1. rhombohedral CaBi2Se4 [R-3m, no. 166], (0001) facet: r2SCAN surface energy γ 0.04 J/m²